Computed values

With RPBE, we obtain for a Si dangling bond (backed by two Si and one O) near the interface of SiO2 on Si(001) under 1.5% biaxial compression (0.7 Å into the Si from interface 2, total charge 0, reaction: Si• + H2 → Si-H + H) (remark: one path at one site in one model; the released atom ends up bonded, not free; the same calculation in HSE06 missed its lab check) an energy of the initial state relative to the neutral dangling bond alone and H2 in the gas of 0.89 eV, an energy of the transition state relative to the neutral dangling bond alone and H2 in the gas of 1.20 eV and an energy of the final state relative to the neutral dangling bond alone and H2 in the gas of 0.86 eV.